Sc2PtPd (Fm-3m), (110) surface, 9.2 Å film; r²SCAN (remark: doubtful); DOS within ~0.2 eV of EF: 0.563 states/eV per atom
(110)-oriented LaScAgGa surface (#216), 10.1 Å film; PET-MAD-S 1.6 (machine-learned potential); surface energy per unit area: 0.90 J/m^2
Ca2Mn3ReO16 (Cm); GAM (remark: doubtful: it includes the strain energy of another functional's geometry); mixing energy relative to CaMn2O8 and CaRe2O8 in the P-3m1 structure: 0.435 meV atom⁻¹
(010)-oriented SnTiO3 surface (#11), 7.5 Å film; r²SCAN; E_vac − E_CBM: 3.24 eV